First-principles data

With GGA-PBEsol, we obtain for ordered Cd0.4Zn0.6S0.8Se0.2 in R3m, #160 (-1.2% biaxial strain in the (0001) plane) a harmonic mean of the directional hole effective masses of 0.334 m₀, an energy difference ΔE with respect to the unstrained lattice of 2.627 meV/atom and a mean in-plane normal stress in the tension-positive convention of -1.425 GPa.
With r²SCAN, we obtain for Ga4Al2P3As3 in P3m1, #156 (+0.5% uniaxial strain along [11-20]) a harmonic mean of the directional hole effective masses of 0.270 m₀, an energy difference ΔE with respect to the unstrained lattice of 0.204 meV/atom and a uniaxial normal stress (compression negative) of 0.664 GPa.
With PBE+D3(BJ), we obtain for ordered W0.5Mo0.5S1.5Se0.5 in P3m1, #156 (+2% biaxial strain in the (0001) plane, other dimensions held) a harmonic mean of the directional hole effective masses of 0.669 m₀, an energy difference ΔE with respect to the unstrained lattice of 12.01 meV/atom and a mean in-plane normal stress in the tension-positive convention of 5.151 GPa.
With PW91, we obtain for CsCl-type RbBr (+2.25% uniaxial strain along [110]) (remark: doubtful) a harmonic mean of the directional hole effective masses of 1.141 m₀.
With GGA-PBEsol, we obtain for Zn5SSe2Te2 in Imm2 a harmonic mean of the directional hole effective masses of 0.213 m₀.
With GGA-PBE, we obtain for ZrSnS2Se2 in P3m1, #156 a harmonic mean of the directional hole effective masses of 0.322 m₀.
Calculations on InGa2AlSb4 in Pm with LDA yield a harmonic mean of the directional hole effective masses of 0.053 m₀, a G_Hill of 30.37 GPa, a Young's modulus E in the Hill approximation of 76.64 GPa, a Hill-averaged Poisson ratio of 0.262 and an estimated Vickers hardness (empirical correlation) of 4.586 GPa.
With LDA, we obtain for Cd3SSe2 in Imm2, #44 a harmonic mean of the directional hole effective masses of 0.139 m₀.
Calculations on HfPtS4 in P2/m, #10 (-0.8% uniaxial strain along [001]) with rev-vdW-DF2 yield a harmonic mean of the directional hole effective masses of 0.556 m₀.
Calculations on tetragonal BaTiO3 in P4mm with GGA-PBEsol (remark: doubtful) yield a harmonic mean of the directional hole effective masses of 1.156 m₀.
With rev-vdW-DF2, we obtain for Ge2Ga2O5 in P-3m1 a harmonic mean of the directional hole effective masses of 1.067 m₀.
Calculations on Si2O3H2 in R-3, #148 (+2.4% uniaxial strain along [0001]) with rev-vdW-DF2 (remark: doubtful) yield a harmonic mean of the directional hole effective masses of 7.459 m₀.
With GGA-PBE, we obtain for CaRh2O4 in Fd-3m a harmonic mean of the directional hole effective masses of 2.299 m₀.
Calculations on GaAlO3 in R32, #155 with GGA-PBE (remark: doubtful) yield a harmonic mean of the directional hole effective masses of 1.532 m₀.
Calculations on KLuS2 in R-3m, #166 with r²SCAN yield a harmonic mean of the directional hole effective masses of 0.538 m₀.
With LDA, we obtain for RbCdI3 in P63mc, #186 (remark: doubtful) a harmonic mean of the directional hole effective masses of 0.589 m₀.
Calculations on HfZr2SnS8 in I-4, #82 (at 1 GPa) with GGA-PBEsol yield a harmonic mean of the directional hole effective masses of 0.521 m₀.
Calculations on MgV2O6 in C2/m, #12 (-0.8% uniaxial strain along [100]) with GGA-PBEsol yield a harmonic mean of the directional hole effective masses of 3.686 m₀, an energy difference ΔE with respect to the unstrained lattice of 0.117 meV/atom and a uniaxial normal stress (compression negative) of -0.190 GPa.
With GGA-PBE, we obtain for ordered Sc0.25Ga0.25Al0.5N in Pm, #6 (+4.5% biaxial strain in the (010) plane, other dimensions held) (remark: doubtful) a harmonic mean of the directional hole effective masses of 1.363 m₀.
With GGA-PBEsol, we obtain for ZnGa6SiN8 in P-42m, #111 (+2.4% shear strain between [110] and [001]) (remark: doubtful) a harmonic mean of the directional hole effective masses of 0.499 m₀.
With GGA-PBEsol, we obtain for SrSnO3 in P4/mbm, #127 a harmonic mean of the directional hole effective masses of 0.997 m₀.
Calculations on ordered Sn0.125Ge0.125Si0.75O2 in C2, #5 (-1% biaxial strain in the (010) plane) with PBE+D3(BJ) yield a harmonic mean of the directional hole effective masses of 2.977 m₀.
Calculations on Ruddlesden-Popper Sr2SnO4 in I4/mmm with SCAN yield a harmonic mean of the directional hole effective masses of 1.376 m₀.
With GGA-PBEsol, we obtain for Zr2TiSiO8 in Cmm2 a harmonic mean of the directional hole effective masses of 2.344 m₀.